| Compound | Symmetry | System | lab value | Theory | Remark | Result |
|---|---|---|---|---|---|---|
| nonpolar layered hexagonal AlN with its layers kept flat and 25% of its cation sites taken by In in unbroken chains along c | - | σ = 0, Al36In12N48 supercell | - | r²SCAN | not checked against measurements | unit-cell parameter a 3.392 Å; lattice parameter c 4.438 Å |
| Pt2CdZn | P4/mmm | - | a = 2.9, c = 7.24 Å (Guinier powder diffraction) | RPBE | - | a-axis lattice constant 2.9765 Å; c 7.4216 Å |
| GaN:Zn,Si (8.33 and 8.33 cat%, respectively), layered hexagonal structure with the layers fixed flat | - | σ = 0, single SQS configuration, Ga40Zn4Si4N48 | - | LDA | not checked against measurements | unit-cell parameter a 3.268 Å; lattice parameter c 4.622 Å |
| AlN:Mg,Ta (25 and 12.5 cat%, respectively), layered hexagonal structure with the layers fixed flat | - | σ = 0, single SQS configuration, Al30Mg12Ta6N48 | - | GGA-PBEsol | not checked against measurements | unit-cell parameter a 3.414 Å; lattice parameter c 4.224 Å |
| wurtzite Zn0.67Mg0.33O with Ca on 4.17% of the cation sites | - | stress-free, one quasi-random Zn30Mg16Ca2O48 cell | - | r²SCAN+rVV10 | not checked against measurements | unit-cell parameter a 3.264 Å; lattice parameter c 5.159 Å |
| polar orthorhombic (Pca21) Hf0.5Zr0.5O2 with La on 6.25% of the cation sites and compensating vacancies on 1.56% of the O sites | - | (111) film at -1% biaxial strain, one quasi-random Hf15Zr15La2O63 cell | - | LDA | not checked against measurements | unit-cell parameter a 5.198 Å; lattice parameter b 5.006 Å; lattice parameter c 5.052 Å |
| polar Pca2₁ HfO2 containing Sc on 6.25% of cation sites together with compensating O-site vacancies on 1.56% of O sites | - | (111) film, in-plane biaxial strain 0%, a single quasi-random Hf30Sc2O63 configuration | - | GGA-PBEsol | not checked against measurements | unit-cell parameter a 5.218 Å; lattice parameter b 5.014 Å; lattice parameter c 5.061 Å |
| GaN:Mg,Si (16.7 and 16.7 cat%, respectively), layered hexagonal structure with the layers fixed flat | - | σ = 0, single SQS configuration, Ga32Mg8Si8N48 | - | GGA-PBEsol | not checked against measurements | unit-cell parameter a 3.322 Å; lattice parameter c 4.524 Å |
| (Li, Ga)-codoped w-ZnO with Li on 25% and Ga on 25% of cation sites | - | σ = 0, single SQS configuration, Zn24Li12Ga12O48 | - | r²SCAN | not checked against measurements | unit-cell parameter a 3.198 Å; lattice parameter c 5.117 Å |
| rock salt ZnO with uncompensated vacancies on 2.08% of the O sites | - | σ = 0, Zn48O47 supercell | - | r²SCAN+rVV10 | not checked against measurements | unit-cell parameter a 4.252 Å |
| Hf0.5Zr0.5O2 (Pca2₁) doped with Si at 6.25% of the cation sublattice | - | (001) film, in-plane biaxial strain -2%, a single quasi-random Hf15Zr15Si2O64 configuration | - | LDA | not checked against measurements | unit-cell parameter a 5.122 Å; lattice parameter b 4.880 Å; lattice parameter c 5.049 Å |
| (Mg, W)-codoped w-AlN with Mg on 6.25% and W on 2.08% of cation sites | - | σ = 0, single SQS configuration, Al44Mg3WN48 | - | GGA-PBEsol | not checked against measurements | unit-cell parameter a 3.139 Å; lattice parameter c 4.994 Å |
| (Na, Al)-codoped w-ZnO with Na on 16.7% and Al on 16.7% of cation sites | - | σ = 0, single SQS configuration, Zn32Na8Al8O48 | - | r²SCAN | not checked against measurements | unit-cell parameter a 3.265 Å; lattice parameter c 5.193 Å |
| (Mg, Si)-codoped w-AlN with Mg on 16.7% and Si on 16.7% of cation sites | - | (0001) film, in-plane biaxial strain +3%, a single quasi-random Al32Mg8Si8N48 configuration | - | GGA-PBEsol | not checked against measurements | unit-cell parameter a 3.220 Å; lattice parameter c 4.887 Å |
| layered hexagonal (held flat) GaN with Sc on 8.33% of the cation sites | - | clamped to the wurtzite phase's (0001) plane at +2% biaxial strain, one quasi-random Ga44Sc4N48 cell | - | r²SCAN+rVV10 | not checked against measurements | unit-cell parameter a 3.270 Å; lattice parameter c 4.818 Å |
| coherent rutile TiO2/GeO2 multilayer with periodic (101) stacking | - | 1 + 1 cation layers per period, relaxed at zero stress, P21/c, referred to the ideal rutile unit cell axes | - | LDA | not checked against measurements | cell parameter a 4.447 Å; b 4.452 Å; c 2.924 Å; volume per f.u. 28.95 Å³; largest cell-angle deviation Δθ_max from 90° 0.4 degrees |
| zinc blende Ga0.75Sc0.25N with Lu on 12.5% of the cation sites | - | stress-free, one quasi-random Ga30Sc12Lu6N48 cell | - | GGA-PBEsol | not checked against measurements | unit-cell parameter a 4.658 Å |
| Sr3Hg2 | P4/mbm, tetragonal | - | a = 8.883, c = 4.553 Å (U3Si2 type) | r²SCAN | a lower, magnetic state may exist | a-axis lattice constant 8.904 Å; c 4.590 Å |
| AlN:Zn,Hf (16.7 and 16.7 cat%, respectively), layered hexagonal structure with the layers fixed flat | - | σ = 0, single SQS configuration, Al32Zn8Hf8N48 | - | r²SCAN+rVV10 | not checked against measurements | unit-cell parameter a 3.386 Å; lattice parameter c 4.335 Å |
| HfAu | P4/nmm, tetragonal | - | a = 3.46 Å (TiCu type (B11)) | GGA-PBEsol | - | a-axis lattice constant 3.465 Å; c 6.278 Å |
| a (001) superlattice of rutile TiO2 and SiO2 | - | 5 and 1 cation planes in turn, stress-free, space group C2/m, the ideal rutile cell's axes a ≤ b | - | r²SCAN+rVV10 | not checked against measurements | cell parameter a 4.518 Å; b 4.518 Å; c 2.913 Å; volume per f.u. 29.73 Å³; largest cell-angle deviation Δθ_max from 90° 0.1 degrees |
| random diamond-cubic Ge0.833Sn0.167 alloy | - | - | - | r²SCAN | - | a-axis lattice parameter 5.828 Å; average Ge-Ge bond length 2.479 Å; average Ge-Sn nearest-neighbor distance 2.620 Å; average Sn-Sn bond length 2.760 Å |
| GaN (wurtzite), Y content 16.7% of cation sites | - | (0001) film, in-plane biaxial strain +3%, a single quasi-random Ga40Y8N48 configuration | - | r²SCAN+rVV10 | not checked against measurements | unit-cell parameter a 3.383 Å; lattice parameter c 5.122 Å |
| Hf0.5Zr0.5O2 (Pca2₁) doped with Ge at 9.38% of the cation sublattice | - | σ = 0, single SQS configuration, Zr15Hf14Ge3O64 | - | HSE | not checked against measurements; the polar phase is strongly distorted | unit-cell parameter a 5.318 Å; lattice parameter b 5.001 Å; lattice parameter c 5.057 Å |